Simulation summary

Zn₅BeO₆ in P31m by DFT-LDA (remark: doubtful: it includes the strain energy of another functional's geometry) → alloy formation enthalpy from the P63mc parent compounds BeO and ZnO 12.03 meV/atom